DFT results

Task: estimate the HSE result for Ca4MgTe5 (R-3m, No. 166).
Answer: electronic permittivity 6.12, refractive index 2.47, birefringence 0.003, reflectance below the gap 0.180 and electronic polarisability 46.3 Å³ per formula unit

Q: What does r²SCAN give for cation-ordered rock-salt Li3NbO4?
A: The mean on site force constant (Li) is 55 N/m, the mean on site force constant (Nb) is 582 N/m and the mean on site force constant (O) is 212 N/m.

Q: What does r²SCAN+rVV10 give for Na3HoCl6 (P2_1/c, No. 14)?
A: The vibrational free energy (50 K) is 26 meV/atom, the vibrational free energy (100 K) is 20 meV/atom, the vibrational free energy (200 K) is -3 meV/atom, the vibrational free energy (298 K) is -38 meV/atom, the vibrational free energy (600 K) is -187 meV/atom and the vibrational free energy (1000 K) is -445 meV/atom.

Q: What does r²SCAN give for weberite-type Y3TaO7 (C222_1, No. 20)?
A: The highest phonon frequency is 894 cm-1, the highest longitudinal phonon frequency at gamma is 894 cm-1, the mean phonon frequency is 335 cm-1, the Debye temperature of the mean phonon frequency is 642 K, the widest phonon gap is 41 cm-1 and the zero point energy is 62.2 meV/atom.